First-principles data

## Hg₇SeTe₆ (R3m, no. 160)
PET-OMAD-S (machine-learned potential) results
remark: without LO-TO splitting
highest Γ-point phonon frequency: 160 cm-1

## Ba₄BiTe₂I (I4/mmm, no. 139)
GGA-PBEsol results
elastic stiffness constant C13: 7.27 GPa
elastic stiffness constant C33: 63.06 GPa
elastic stiffness constant C44: 9.09 GPa
Voigt-Reuss-Hill Poisson ratio ν_VRH: 0.265
polycrystalline P-wave velocity: 2.966 km/s
transverse sound velocity vt of the polycrystalline aggregate: 1.676 km/s